1. h-BN-like ZnO with 50% Cd substitution on the cation sublattice, layers constrained to be planar, cell and ions relaxed to zero stress, single Zn24Cd24O48 SQS cell: r²SCAN (remark: the same calculation in HSE06 missed its lab check) calculated band-gap energy (counting any defect levels) 0.60 eV
2. second transition state in the aqueous cleavage of the Ge-Ge bond of GeH(GeH3)(OH)-GeH3 (a cluster model of germanium) by HF2⁻, 3 further explicit waters, etchant at 1 mol/L, direct path with no adduct; at this point: 2 H transfers: ωB97M-V/SMD//B3LYP-D4 intrinsic atomic orbital (IAO) charge on the Ge center 1.08 e, IAO-derived partial atomic charge on the Ge being displaced -0.14 e